compound & space group & method & remark & mixing enthalpy with respect to Fm3̄m Sr₂AlNbO₆ and Fm3̄m Mg₂AlNbO₆ [meV per atom] \\
\hline
SrMgAlNbO6 & F-43m & SevenNet-0 (machine-learned potential) & doubtful: the cell and its end members may not have kept one structure & 2.145 \\